| compound | space group | system | method | remark | result |
|---|---|---|---|---|---|
| Cu2MgGeSe4 | Pmn21 | (010) surface | r2SCAN meta-GGA | - | E_vac − E_VBM 5.13 eV |
| Cr1 O8 P2 Sr1 Zn1 | P-1, triclinic | - | Boltzmann equation in r2SCAN+U | without scattering by spins | lattice thermal conductivity anisotropy κ_max/κ_min at 300 K (r2SCAN+U, BTE) 1.59; smallest principal value of the r2SCAN+U lattice thermal conductivity tensor at 300 K 1.40 W/(m K); r2SCAN+U BTE lattice thermal conductivity κ_lat at 300 K, averaged over x, y and z 1.86 W/(m K) |
| Pd2 Zn1 | Pnma, orthorhombic | spin-orbit: if heavy | phonons alone in r2SCAN, at 300 K | - | intrinsic (phonon-limited) resistivity ρ_e-ph at T = 300 K (r²SCAN plus SOC correction, if any) 5.95 μΩ·cm; conduction-electron mean free path at 300 K calculated with r2SCAN plus any correction for spin-orbit interaction 31.9 nm |
| S1 Te1 Y2 | R3m, rhombohedral | - | r2SCAN+rVV10 | - | magnetic moment 0.00 μB/atom |